AgPbO2 [P4/mmm] by r²SCAN => density of states N(E) averaged over approximately E_F ± 0.2 eV 0.217 states/eV per atom, average band velocity magnitude at E_F 6.865 10⁵ m/s, VRH shear modulus G 39.96 GPa, modulus of elasticity (Hill average) 106.9 GPa, elastic stiffness c11 256.5 GPa, elastic stiffness c12 114.5 GPa
PdNb [P4/nmm] by r²SCAN => density of states N(E) averaged over approximately E_F ± 0.2 eV 0.751 states/eV per atom, average band velocity magnitude at E_F 3.777 10⁵ m/s
ZnAuSc2Si2 [P-6m2] by r²SCAN => density of states N(E) averaged over approximately E_F ± 0.2 eV 0.560 states/eV per atom, VRH shear modulus G 53.64 GPa, modulus of elasticity (Hill average) 136.9 GPa, elastic stiffness c11 222.9 GPa, elastic stiffness c12 94.38 GPa, elastic stiffness c13 74.72 GPa
In2Ni4Au2BC [I4/mmm] by HISS => density of states N(E) averaged over approximately E_F ± 0.2 eV 0.244 states/eV per atom
Ti4CN2 [I-4m2] by r²SCAN => density of states N(E) averaged over approximately E_F ± 0.2 eV 0.659 states/eV per atom
Mo4WTa [Cmmm], -1% (010) biaxial strain by HSE => density of states N(E) averaged over approximately E_F ± 0.2 eV 0.376 states/eV per atom, E_strained − E_unstrained 6.086 meV/atom, average in-plane stress (tensile positive) -6.210 GPa
MoPd [Pmma] by HSE => density of states N(E) averaged over approximately E_F ± 0.2 eV 0.554 states/eV per atom, average band velocity magnitude at E_F 4.849 10⁵ m/s
LaScAs [P4/nmm] by LAK => density of states N(E) averaged over approximately E_F ± 0.2 eV 1.069 states/eV per atom